Computed values

DFT-PBEsol run on α-cristobalite SiO2(101) with 4.9 single silanols per nm², band of the O-H stretch of weakly hydrogen-bonded OH bonded to Si (the lower in wavenumber of 2 such; one mode per cell) at the reacting site before the step O-SiMe3* + ZrCl4 → O-ZrCl3* + SiMe3Cl (earlier: SiMe3(NMe2) binds at O-H and loses NMe2 as HNMe2), 1.6 nm² cell finished: bond length averaged over the stretching bonds = 0.984 Å